perovskite KCoF$_{3}$ by PBEsol+U (remark: of the electrons alone, at long wavelengths, on the crystal relaxed again in that) → refractive index 1.59, birefringence 0.00217 [expt.: refractive index 1.475 (at 589 nm)]
m-LaNbO$_{4}$ by PBE (remark: of the electrons alone, at long wavelengths) → refractive index 2.15, birefringence 0.0546 [expt.: refractive index 2.105 (at 589 nm, middle principal value)]
cubic MgO (Fm$\bar{3}$m) by revPBE (remark: of the electrons alone, at long wavelengths) → refractive index 1.80, birefringence 0.000 [expt.: refractive index 1.74 (periclase, visible light)]
rutile MgF2 (P42/mnm) by HSE06+D3 (remark: of the electrons alone, at long wavelengths) → refractive index 1.39, birefringence 0.0121 [expt.: refractive index 1.37 (infrared range), size of the birefringence 0.012 (single crystal, at 589.3 nm)]
orthorhombic InI (Cmcm) by PBE0 (remark: of the electrons alone, at long wavelengths) → refractive index 2.72, birefringence 0.147
cubic perovskite BaZrO$_{3}$ by HSEsol (remark: of the electrons alone, at long wavelengths) → refractive index 2.07, birefringence 0.000
CsCl-type CsI, structure from r2SCAN with the rVV10 vdW correction by r2SCAN+rVV10 with independent particles and r2SCAN+rVV10's gap, at 589 nm → refractive index 1.92, birefringence 0.000 [expt.: refractive index 1.8 (at 589 nm)]
Ba3NiTa2O9 (P-3m1), on the r2SCAN+D4 structure by HSE06 (remark: on the structure from r²SCAN+D4, of the electrons alone, at long wavelengths) → refractive index 2.09, birefringence 0.0141
cubic PbF$_{2}$ (Fm$\bar{3}$m) by RPBE (remark: of the electrons alone, at long wavelengths) → refractive index 1.79, birefringence 0.000 [expt.: refractive index 1.73 (cubic, at 2000 nm)]
cubic FeS$_{2}$ by HSE06+D3 (remark: of the electrons alone, at long wavelengths) → refractive index 3.15, birefringence 0.000 [expt.: refractive index 2.6 (at 550 nm)]
scheelite-type EuWO$_{4}$ by LDA (remark: of the electrons alone, at long wavelengths) → refractive index 4.16, birefringence 0.678
monoclinic Al$_{2}$Mo$_{3}$O$_{12}$, structure from r2SCAN with the rVV10 vdW correction by r2SCAN (remark: of the electrons alone, at long wavelengths) → refractive index 1.78, birefringence 0.0213
CoBr2 (P-3m1) by PBEsol+U (remark: of the electrons alone, at long wavelengths, on the crystal relaxed again in that, with a U of 3.32 eV on Co) → refractive index 2.12, birefringence 0.346
fluorite CdF$_{2}$ by PBE (remark: of the electrons alone, at long wavelengths) → refractive index 1.69, birefringence 0.000 [expt.: refractive index 1.56 (at 589 nm, 298 K)]
chalcopyrite CuInTe$_{2}$, structure from r2SCAN with the rVV10 vdW correction by r2SCAN+rVV10 with independent particles and r2SCAN+rVV10's gap (remark: at long wavelengths) → refractive index 3.49, birefringence 0.105 [expt.: refractive index 3.05 (300 K, long-wavelength limit)]
MgGa2S4 (C2/c) by PBE+D3 (remark: of the electrons alone, at long wavelengths) → refractive index 2.41, birefringence 0.0635